Calculated properties

Q: What does r2SCAN meta-GGA give for tetragonal GaNa4S3 in I-4, #82?
A: The mass density is 2.31 g/cm³, the energy relative to competing phases is 138 meV atom⁻¹ and the cohesive energy of the solid is 3.07 eV atom⁻¹.

Task: estimate the DFT (PBE) result for cubic AuFe3N in Pm-3m, #221.
Answer: mass density 10.77 g/cm³, energy relative to competing phases -15 meV atom⁻¹, cohesive energy of the solid 4.68 eV atom⁻¹ and total density of states (TDOS) at E_F 0.91 per eV per atom